## reaction Co(cyclo[C(CHCH3)CHCHCHCH])(EtCp)* → Co(EtCp)* + cyclo[C(CHCH3)CHCHCHCH]* on Co/Si-terminated CoSi2(110)
harmonic transition-state theory on optB88-vdW//rev-vdW-DF2 results
remark: the same calculation in rev-vdW-DF2 missed its lab check on barriers
log10 of the forward rate constant in s⁻¹ (200 °C): 8.8
log10 of the forward rate constant in s⁻¹ (300 °C): 9.7
log10 of the forward rate constant in s⁻¹ (400 °C): 10.3
log10 of the backward rate constant in s⁻¹ (300 °C, per site at unit coverages): -7.0

## the reaction Ni(EtCp)2* + H* → Ni(EtCp)* + EtCpH* on Ni(111), EtCpH: 1-ethylcyclopentadiene
harmonic transition-state theory on RPBE//rev-vdW-DF2 results
remark: the path may rise further; only an estimate, as no saddle converged
log10 of the forward rate constant in s⁻¹ (200 °C, per site at unit coverages): 6.4
log10 of the forward rate constant in s⁻¹ (300 °C, per site at unit coverages): 7.5
log10 of the forward rate constant in s⁻¹ (400 °C, per site at unit coverages): 8.3
log10 of the backward rate constant in s⁻¹ (300 °C, per site at unit coverages): 2.0

## reaction Al(hfac)I* → AlI* + hfac* on Al/Cu-terminated θ-CuAl2(101), hfac: hexafluoroacetylacetonate
harmonic transition-state theory on r2SCAN+rVV10//rev-vdW-DF2 results
remark: the same calculation in rev-vdW-DF2 missed its lab check on barriers; the surface itself rearranges
log10 of the forward rate constant in s⁻¹ (200 °C): -1.6
log10 of the forward rate constant in s⁻¹ (300 °C): 1.1
log10 of the forward rate constant in s⁻¹ (400 °C): 2.9
log10 of the backward rate constant in s⁻¹ (300 °C, per site at unit coverages): 7.1

## HI(ads) → H(ads) + I(ads) over Mo(110) at 1.7 nm⁻² C6H6 precoverage, surface cell area 1.75 nm²
harmonic transition-state theory on rev-vdW-DF2 results
remark: this method missed its lab check on clean surfaces' barriers
log10 of the forward rate constant in s⁻¹ (200 °C): 12.9
log10 of the forward rate constant in s⁻¹ (300 °C): 12.9
log10 of the forward rate constant in s⁻¹ (400 °C): 12.9
log10 of the backward rate constant in s⁻¹ (300 °C, per site at unit coverages): -8.3

## surface reaction Rh(cyclo[CCHCHCHCH])(CH2CHCHCH2)_ads → Rh(CH2CHCHCH2)_ads + cyclo[CCHCHCHCH]_ads on Rh(211)
harmonic transition-state theory on rev-vdW-DF2 results
remark: this method missed its lab check on barriers; an adsorbate's ring lies on the surface, and has nearly left its metal; no saddle, and the path may rise further
log10 of the forward rate constant in s⁻¹ (200 °C): 7.2
log10 of the forward rate constant in s⁻¹ (300 °C): 8.2
log10 of the forward rate constant in s⁻¹ (400 °C): 8.9

## CH3CHC_ad → CH2CHC_ad + H_ad on the (010) facet of ScSi terminated by both Sc and Si (axis lengths c < a < b)
harmonic transition-state theory on r2SCAN+rVV10//rev-vdW-DF2 results
remark: the same calculation in rev-vdW-DF2 missed its lab check on barriers
log10 of the forward rate constant in s⁻¹ (200 °C): 4.3
log10 of the forward rate constant in s⁻¹ (300 °C): 5.9
log10 of the forward rate constant in s⁻¹ (400 °C): 7.0
log10 of the backward rate constant in s⁻¹ (300 °C, per site at unit coverages): 4.7

## reaction Al(CH3CH(CH2)CH3)3* → Al(CH3CH(CH2)CH3)2* + CH3CH(CH2)CH3* on Al/Sc-terminated Al3Sc(111) precovered with 2.0 acac per nm², 2.03 nm² cell, acac: acetylacetonate
harmonic transition-state theory on rev-vdW-DF2 results
remark: this method missed its lab check on clean surfaces' barriers; the layer rearranges into a higher form than its reference, and a lower one may exist; may be too fast, as any rise to the separated fragments isn't counted
log10 of the forward rate constant in s⁻¹ (200 °C): 9.2
log10 of the forward rate constant in s⁻¹ (300 °C): 9.9
log10 of the forward rate constant in s⁻¹ (400 °C): 10.4
log10 of the reaction probability per collision from the gas (300 °C, if the layer doesn't block it): -2.0

## reaction Mo(CO)6* → Mo(CO)5* + CO* on Si-terminated tetragonal MoSi2(112) precovered with 6.1 Cl per nm², surface cell area 1.65 nm²
harmonic transition-state theory on RPBE//rev-vdW-DF2 results
remark: the surface itself rearranges; the search may have missed a lower arrangement of the layer; may include a further rebuilding of the surface; may be too fast, as any rise to the separated fragments isn't counted; the reactant is unbound in this method, so this means little
log10 of the forward rate constant in s⁻¹ (200 °C): -4.2
log10 of the forward rate constant in s⁻¹ (300 °C): -1.1
log10 of the forward rate constant in s⁻¹ (400 °C): 1.0

## reaction Pt(CH2CHCH2)2* → Pt(CH2CHCH2)* + CH2CHCH2* on Si-terminated PtSi(011) (axes b < a < c) precovered with 3.8 CH2CHCH2 per nm², surface cell area 1.58 nm²
harmonic transition-state theory on RPBE//rev-vdW-DF2 results
remark: the layer rearranges into a higher form than its reference, and a lower one may exist; no saddle, and the path may rise further; may be too fast, as any rise to the separated fragments isn't counted
log10 of the forward rate constant in s⁻¹ (200 °C): 10.9
log10 of the forward rate constant in s⁻¹ (300 °C): 11.4
log10 of the forward rate constant in s⁻¹ (400 °C): 11.7

## the reaction Ir(C2H5)(CO)3* → Ir(CO)3* + C2H5* on Ir(111)
harmonic transition-state theory on optB88-vdW//rev-vdW-DF2 results
remark: the same calculation in rev-vdW-DF2 missed its lab check on barriers; a ligand is bound by another atom than usual
log10 of the forward rate constant in s⁻¹ (200 °C): 1.5
log10 of the forward rate constant in s⁻¹ (300 °C): 3.4
log10 of the forward rate constant in s⁻¹ (400 °C): 4.8

## Cl transfer to the surface (SiHCl3* → SiHCl2* + Cl*) on the Si-terminated TaSi2(10-12) slab with a preadsorbed F layer of 15.7 atoms nm⁻², surface cell area 1.53 nm²
harmonic transition-state theory on RPBE//rev-vdW-DF2 results
remark: the surface itself rearranges; the layer rearranges into a lower form than its reference; the layer has a lower arrangement that the search missed; counts from the reactant's rearranged layer; the top may be too high, as its layer is in a higher form than the reactant's; the search may have missed a lower arrangement of the layer; may include a further rebuilding of the surface; further bonds break past the saddle; the reactant is unbound in this method, so this means little
log10 of the forward rate constant in s⁻¹ (200 °C): -24.6
log10 of the forward rate constant in s⁻¹ (300 °C): -18.2
log10 of the forward rate constant in s⁻¹ (400 °C): -13.7

## the reaction RuO2* → RuO* + O* on Al/Ru-terminated RuAl(110)
harmonic transition-state theory on optB88-vdW//rev-vdW-DF2 results
remark: the same calculation in rev-vdW-DF2 missed its lab check on barriers
log10 of the forward rate constant in s⁻¹ (200 °C): 9.9
log10 of the forward rate constant in s⁻¹ (300 °C): 10.5
log10 of the forward rate constant in s⁻¹ (400 °C): 10.9
log10 of the backward rate constant in s⁻¹ (300 °C, per site at unit coverages): 8.5
log10 of the reaction probability per collision from the gas (300 °C): 0.0

## *CH3Cl → *CH3 + *Cl on NiAl(100) (Al-terminated)
harmonic transition-state theory on RPBE//rev-vdW-DF2 results
log10 of the forward rate constant in s⁻¹ (200 °C): 11.6
log10 of the forward rate constant in s⁻¹ (300 °C): 12.0
log10 of the forward rate constant in s⁻¹ (400 °C): 12.2
log10 of the backward rate constant in s⁻¹ (300 °C, per site at unit coverages): -10.7
log10 of the reaction probability per collision from the gas (300 °C): -3.3

## reaction Ru(PhEt)(chd)* + O* → Ru(PhEt)* + cyclo[CH(O)CH2CH2CHCHCH]* on Ru(10-15), PhEt: ethylbenzene, chd: 1,3-cyclohexadiene
harmonic transition-state theory on RPBE//rev-vdW-DF2 results
remark: a bond is so stretched that an adsorbate may be little more than its pieces; an adsorbate's ring lies on the surface, and has nearly left its metal; the saddle is only one stage's, and another may be higher; the barrier may be too low, as DFT didn't follow the whole path; the barrier may be far too high, as the path may not begin at the reactant's lowest pose; the path may not begin at the reactant's pose; DFT didn't follow the whole path; the saddle is mainly another motion than the bond's breaking
log10 of the forward rate constant in s⁻¹ (200 °C, per site at unit coverages): -18.6
log10 of the forward rate constant in s⁻¹ (300 °C, per site at unit coverages): -13.2
log10 of the forward rate constant in s⁻¹ (400 °C, per site at unit coverages): -9.3

## the reaction H2* → 2 H* on Al-terminated Al3Ti(110) precovered with 21.4 H per nm², 1.4 nm² cell
harmonic transition-state theory on rev-vdW-DF2 results
remark: this method missed its lab check on clean surfaces' barriers; the barrier may be too high, as the path starts above the reactants' lowest state; the layer rearranges into a higher form than its reference, and a lower one may exist; DFT didn't follow the whole path
log10 of the forward rate constant in s⁻¹ (200 °C): -4.9
log10 of the forward rate constant in s⁻¹ (300 °C): -2.3
log10 of the forward rate constant in s⁻¹ (400 °C): -0.4
log10 of the reaction probability per collision from the gas (300 °C, if the layer doesn't block it): -14.7

## the reaction HfCp2N* → HfCpN* + (Cp)* on Hf/N-terminated HfN(100)
harmonic transition-state theory on RPBE//rev-vdW-DF2 results
remark: an adsorbate's ring lies on the surface, and has nearly left its metal
log10 of the forward rate constant in s⁻¹ (200 °C): 10.2
log10 of the forward rate constant in s⁻¹ (300 °C): 10.7
log10 of the forward rate constant in s⁻¹ (400 °C): 11.1

## fragmentation of surface-bound AlCp(CH3CH(CH2)CH3)2 into Al(CH3CH(CH2)CH3)2 and cyclopentadienyl adsorbates on the aluminum/cobalt-terminated (110) facet of CoAl
harmonic transition-state theory on rev-vdW-DF2 results
remark: this method missed its lab check on barriers; an adsorbate's ring lies on the surface, and has nearly left its metal; the barrier may be too low, as DFT didn't follow the whole path
log10 of the forward rate constant in s⁻¹ (200 °C): 6.9
log10 of the forward rate constant in s⁻¹ (300 °C): 8.1
log10 of the forward rate constant in s⁻¹ (400 °C): 9.0

## SiH2F(ads) → SiH2(ads) + F(ads) on NiSi(010) (Ni/Si termination, b < a < c)
harmonic transition-state theory on rev-vdW-DF2 results
remark: this method missed its lab check on barriers; a bond is so stretched that an adsorbate may be little more than its pieces
log10 of the forward rate constant in s⁻¹ (200 °C): 9.2
log10 of the forward rate constant in s⁻¹ (300 °C): 9.8
log10 of the forward rate constant in s⁻¹ (400 °C): 10.2

## the reaction CH3CH(CH3)OH* → CH3CH(CH3)O* + H* on Si/Ti-terminated C54-TiSi2(131) (axes a < b < c)
harmonic transition-state theory on r2SCAN+rVV10//rev-vdW-DF2 results
remark: the same calculation in rev-vdW-DF2 missed its lab check on barriers
log10 of the forward rate constant in s⁻¹ (200 °C): 8.7
log10 of the forward rate constant in s⁻¹ (300 °C): 9.4
log10 of the forward rate constant in s⁻¹ (400 °C): 9.9
log10 of the backward rate constant in s⁻¹ (300 °C, per site at unit coverages): 3.0
log10 of the reaction probability per collision from the gas (300 °C): 0.0

## elementary step Ni(CH2CHCH2)2(ads) → Ni(CH2CHCH2)(CH2CCH2)(ads) + H(ads) on N(CH3)2-precovered (2.9 nm⁻²) δ-Ni2Si(100) with Ni termination, indexed in the b < a < c setting, surface cell area 1.05 nm²
harmonic transition-state theory on rev-vdW-DF2 results
remark: this method missed its lab check on clean surfaces' barriers; the layer rearranges into a higher form than its reference, and a lower one may exist; an adsorbed state may be short-lived; may be too fast, as any rise to the separated fragments isn't counted
log10 of the forward rate constant in s⁻¹ (200 °C): 5.1
log10 of the forward rate constant in s⁻¹ (300 °C): 6.6
log10 of the forward rate constant in s⁻¹ (400 °C): 7.6

## the reaction HI* + O* → OH* + I* on Cu(111)
harmonic transition-state theory on RPBE//rev-vdW-DF2 results
remark: probably too high; no saddle, as the path falls straight to the products
log10 of the forward rate constant in s⁻¹ (200 °C, per site at unit coverages): 13.0
log10 of the forward rate constant in s⁻¹ (300 °C, per site at unit coverages): 13.1
log10 of the forward rate constant in s⁻¹ (400 °C, per site at unit coverages): 13.1

## bond cleavage in CHNH* to yield CH* and NH* on the Si-terminated HfSi(210) slab (bulk cell with b < c < a)
harmonic transition-state theory on optB88-vdW//rev-vdW-DF2 results
remark: the same calculation in rev-vdW-DF2 missed its lab check on barriers
log10 of the forward rate constant in s⁻¹ (200 °C): 3.5
log10 of the forward rate constant in s⁻¹ (300 °C): 5.3
log10 of the forward rate constant in s⁻¹ (400 °C): 6.5
log10 of the backward rate constant in s⁻¹ (300 °C, per site at unit coverages): -4.9

## *CH3CCHC(CH3)O → *CH3CCHCCH3 + *O on Ni2Al3(10-11) (Al-terminated)
harmonic transition-state theory on r2SCAN+rVV10//rev-vdW-DF2 results
remark: the same calculation in rev-vdW-DF2 missed its lab check on barriers
log10 of the forward rate constant in s⁻¹ (200 °C): 9.3
log10 of the forward rate constant in s⁻¹ (300 °C): 10.0
log10 of the forward rate constant in s⁻¹ (400 °C): 10.5
log10 of the backward rate constant in s⁻¹ (300 °C, per site at unit coverages): -4.5

## the reaction CH3* → CH2* + H* on Al/Rh-terminated RhAl(110) precovered with 7.9 CH3 per nm², 1.01 nm² cell
harmonic transition-state theory on r2SCAN+rVV10//rev-vdW-DF2 results
remark: the same calculation in rev-vdW-DF2 missed its lab check on clean surfaces' barriers
log10 of the forward rate constant in s⁻¹ (200 °C): 4.9
log10 of the forward rate constant in s⁻¹ (300 °C): 6.3
log10 of the forward rate constant in s⁻¹ (400 °C): 7.3
log10 of the backward rate constant in s⁻¹ (300 °C, per site at unit coverages): 5.9

## OH* → H* + O* on Si-terminated tetragonal WSi2(112) with 14.5 O/nm² precoverage, surface cell area 1.24 nm²
harmonic transition-state theory on rev-vdW-DF2 results
remark: this method missed its lab check on clean surfaces' barriers; the surface itself rearranges; the layer rearranges into a higher form than its reference, and a lower one may exist; the layer has a lower arrangement that the search missed; the layer rearranges into a lower form than its reference; may include a further rebuilding of the surface
log10 of the forward rate constant in s⁻¹ (200 °C): -7.3
log10 of the forward rate constant in s⁻¹ (300 °C): -3.8
log10 of the forward rate constant in s⁻¹ (400 °C): -1.4

## SiH2Cl2* → SiH2Cl* + Cl* reaction on PF3-precovered (3.1 PF3/nm²) RuSi(110) of CsCl type with Ru/Si termination, surface cell area 0.97 nm²
harmonic transition-state theory on RPBE//rev-vdW-DF2 results
remark: it may split as it lands; the barrier may be too high, as the path starts above the reactants' lowest state
log10 of the forward rate constant in s⁻¹ (200 °C): 1.4
log10 of the forward rate constant in s⁻¹ (300 °C): 3.4
log10 of the forward rate constant in s⁻¹ (400 °C): 4.7

## the reaction Ta(CH3O)4(NH)* + H* → Ta(CH3O)3(NH)* + CH3OH* on N-terminated ε-TaN(10-11)
harmonic transition-state theory on r2SCAN+rVV10//rev-vdW-DF2 results
remark: the same calculation in rev-vdW-DF2 missed its lab check on barriers; only an estimate, as no saddle converged
log10 of the forward rate constant in s⁻¹ (200 °C, per site at unit coverages): 1.1
log10 of the forward rate constant in s⁻¹ (300 °C, per site at unit coverages): 3.7
log10 of the forward rate constant in s⁻¹ (400 °C, per site at unit coverages): 5.5
log10 of the backward rate constant in s⁻¹ (300 °C, per site at unit coverages): 9.2

## AlH3–Cl bond-breaking step AlH3Cl* → AlH3* + Cl* on Al-terminated D023-ZrAl3(110)
harmonic transition-state theory on r2SCAN+rVV10//rev-vdW-DF2 results
remark: the same calculation in rev-vdW-DF2 missed its lab check on barriers
log10 of the forward rate constant in s⁻¹ (200 °C): 10.8
log10 of the forward rate constant in s⁻¹ (300 °C): 11.1
log10 of the forward rate constant in s⁻¹ (400 °C): 11.4
log10 of the backward rate constant in s⁻¹ (300 °C, per site at unit coverages): 7.9

## reaction Zr(CH3O)(MeCp)(CH3)* → Zr(CH3O)(CH3)* + (MeCp)* on Si-terminated ZrSi2(021) (axes c < a < b)
harmonic transition-state theory on optB88-vdW//rev-vdW-DF2 results
remark: the same calculation in rev-vdW-DF2 missed its lab check on barriers
log10 of the forward rate constant in s⁻¹ (200 °C): -4.8
log10 of the forward rate constant in s⁻¹ (300 °C): -1.2
log10 of the forward rate constant in s⁻¹ (400 °C): 1.4
log10 of the backward rate constant in s⁻¹ (300 °C, per site at unit coverages): 4.4

## Pt(CH3)2(CO)(a) → Pt(CH3)(CO)(a) + CH3(a) on the platinum (111) surface
harmonic transition-state theory on optB88-vdW//rev-vdW-DF2 results
remark: the same calculation in rev-vdW-DF2 missed its lab check on barriers
log10 of the forward rate constant in s⁻¹ (200 °C): 7.2
log10 of the forward rate constant in s⁻¹ (300 °C): 8.2
log10 of the forward rate constant in s⁻¹ (400 °C): 8.8
log10 of the backward rate constant in s⁻¹ (300 °C, per site at unit coverages): 5.1